Q: What does HSE give for InIrS3 (R-3) (temperature: 300)?
A: The phonon thermal conductivity along c at 300 K from Boltzmann transport calculations with the HSE06 hybrid functional is 6.20 W/(m·K).

Q: What does r2SCAN+rVV10 give for YCo₄Sn₃Sb₉ (R3, rhombohedral)?
A: The V/N is 21.9 Å³/atom.